Simulation summary

ScPd2Cu, (100) film, about 10 Å thick ({110} on the underlying tetragonal axes), with Au for the outermost Cu by r2SCAN meta-GGA -> E_vac − E_F 4.0 eV
(001) ScNb2O6 surface (space group P21/c, #14), film thickness 8.5 Å by SevenNet-l3i5 (machine-learned potential) -> surface energy σ 0.8 J/m2
RhAuGa3 (space group C2/m, #12) by r2SCAN+D3(BJ) -> D(E) averaged from about 0.2 eV below to about 0.2 eV above E_F 0.330 states/eV per atom
Al3PAsSb (space group P3m1, #156), +2.4% biaxial strain in the (0001) plane, indexed on the ordered cell by PBEsol+D3(BJ) -> calculated largest energy gap near the Fermi level 0.571 eV, calculated energy of the lowest unoccupied state relative to the highest occupied state 0.571 eV
MgCd2HgTe4 (space group I-42m), neutral Hg-on-Mg antisite, 40-atom cell, from the pure elements by r2SCAN+D3(BJ) -> E_form 1.7 eV
BSe (space group P-3m1, #164), two-dimensional crystal, number of layers: 1 by PET-MAD-S 1.6+D3(BJ) (machine-learned potential) -> cleavage energy E_cl 0.4 J/m2
(010) MnFe4 surface (space group Fmmm, #69), film thickness 5.9 Å by r2SCAN meta-GGA (remark: doubtful) -> D(E) averaged from about 0.2 eV below to about 0.2 eV above E_F 1.004 states/eV per atom, spin polarisation of the electronic states near the Fermi level -49.83 %, largest single-site spin moment (m_max) 3.268 Bohr magnetons
(110) PbClBr surface (space group Pnma, #62), film thickness 3.9 Å by HSEsol -> E_vac − E_CBM 3.5 eV
IrCoZn (space group I4mm) by HSE06 hybrid DFT (remark: doubtful: the cells may be in different spin or electronic states, so their differences needn't come from the stated change) -> D(E) averaged from about 0.4 eV below to about 0.4 eV above E_F 0.422 states/eV per atom, spin polarisation of the electronic states near the Fermi level 4.12 %, largest single-site spin moment (m_max) 2.072 Bohr magnetons
(100) Pb4CdTe5 surface (space group C2/m, #12), film thickness 3.9 Å by r2SCAN meta-GGA -> E_vac − E_CBM 4.3 eV
YNi2Al3 (space group P6/mmm), neutral Al vacancy (site 1 of 2), 36-atom cell by r2SCAN meta-GGA -> D(E) averaged from about 0.4 eV below to about 0.4 eV above E_F 0.472 states/eV per atom
SrLaO (space group P-1, #2) by r2SCAN meta-GGA -> D(E) averaged from about 0.4 eV below to about 0.4 eV above E_F 0.860 states/eV per atom
(0001) Au2Cu3 surface (space group R-3m, #166), film thickness 3.6 Å by HSE06 hybrid DFT (remark: doubtful: it includes the strain energy of another functional's geometry) -> surface energy σ 1.3 J/m2; vs experiment: Cu0.6Au0.4 (alloy): mean surface energy 0.93 J/m² (1123 K)
NiAs-type SnCu, Au substituting for Sn, on 1 of 16 sublattice sites by HSE06 hybrid DFT -> D(E) averaged from about 0.4 eV below to about 0.4 eV above E_F 0.263 states/eV per atom
TiNi5Cu2 (space group I4/mmm, #139), neutral Ni monovacancy (next to 8 Ni and 4 Ti), 32-atom supercell by PBEsol+DMFT -> largest screened d-shell local moment in the paramagnetic phase 0.111 Bohr magnetons, largest equal-time local magnetic moment of any d shell 1.614 Bohr magnetons
(101) Mn3Co7 surface (space group P4/mmm, #123), film thickness 7.2 Å by HSE06 hybrid DFT (remark: not the ground state; doubtful) -> E_vac − E_F 4.2 eV
Ga8Te3Se3S2 (space group Cm), Cd substituting for Ga (site 4 of 8), 1 in 16 by PET-OMAD-S+D3(BJ) (machine-learned potential) -> energy of substitution 0.4 eV
WMoS3Te (space group Pm), sheet, 2 layers by r2SCAN+D3(BJ) -> cleavage energy E_cl 0.5 J/m2
Hf7C3 (space group R-3m, #166), neutral C monovacancy (site 2 of 2), 30-atom simulation cell, Hf-rich chemical potentials by r2SCAN+SOC (remark: doubtful: it includes the strain energy of another functional's geometry) -> E_form 0.4 eV
MnFeIrAl (space group R3m, #160), Pt substituting for Fe, on 1 of 8 sublattice sites by r2SCAN meta-GGA -> D(E) averaged from about 0.4 eV below to about 0.4 eV above E_F 0.621 states/eV per atom, spin polarisation of the electronic states near the Fermi level -16.03 %, total spin magnetic moment of the cell 11.59 Bohr magnetons, largest single-site spin moment (m_max) 3.573 Bohr magnetons
MgSc2Sn (space group P4/mmm, #123), neutral Sn monovacancy, 32-atom supercell by r2SCAN meta-GGA -> D(E) averaged from about 0.4 eV below to about 0.4 eV above E_F 0.991 states/eV per atom
Ca2TeCl2 (space group P-3m1, #164) by DFT (PBEsol) -> E_form -2.1 eV atom⁻¹
Ga3AlP2As2 (space group Amm2, #38), Sb substituting for As, on 1 of 8 sublattice sites by r2SCAN meta-GGA -> lattice parameter along the a axis 3.957 Å, unit-cell parameter b 7.906 Å, lattice parameter c 11.18 Å, average distance from the dopant site to its 4 nearest neighbors 2.574 Å, relative variation of the volume per atom 1.596 %
(001) MnCoGe surface (space group Pnma, #62), film thickness 10.5 Å by r2SCAN meta-GGA -> net magnetization 1.5 μB/atom
(10-10) Mg3Y3Pt2Al surface (space group P-62m, #189), film thickness 12.9 Å by DFT (PBEsol) -> surface energy σ 1.3 J/m2
SrCaU2O8 (space group P2/m, #10), neutral U monovacancy (site 1 of 2), 24-atom supercell by PBEsol+U -> total spin magnetic moment of the cell 2 Bohr magnetons, largest single-site spin moment (m_max) 0.816 Bohr magnetons
ordered In0.625Al0.375As (space group Pm, #6), neutral In monovacancy (site 2 of 5), 32-atom supercell by r2SCAN meta-GGA -> largest single-site spin moment (m_max) 0.381 Bohr magnetons
Ga2Al3PSb3As (space group C2, #5) by HSE06 hybrid DFT -> average volume per atom 26 Å³ per atom
La6CO5 (space group C2/m, #12), neutral H interstitial, 36-atom supercell by HSE06 hybrid DFT -> D(E) averaged from about 0.4 eV below to about 0.4 eV above E_F 0.274 states/eV per atom
TaNi2Te3, Pd substituting for Ni (9-fold site) in a sheet, on 1 of 12 sublattice sites by r2SCAN meta-GGA -> energy of substitution 0.1 eV
Zr3TaSe7Te (space group Cm, #8), two-dimensional crystal, number of layers: 1 by r2SCAN+rVV10 -> E_form -1.2 eV atom⁻¹
(11-20) SrAuBi surface (space group P63mc, #186), film thickness 4.8 Å by HSE06 hybrid DFT -> calculated band gap 1.1 eV